Calculated properties

Task: estimate the r2SCAN meta-GGA result for CsSi2BO6 (I41/acd).
Answer: electron polaron level depth (E_CBM − ε_pol) 3.48 eV and electron self-trapping energy 0.35 eV